Q: What does r2SCAN meta-GGA give for HgGaSbTe (R3m, no. 160)?
A: The mass per unit volume is 6.76 g/cm3, the ΔE vs. competing phases is 12 meV/atom and the cohesive energy of the solid is 2.24 eV/atom.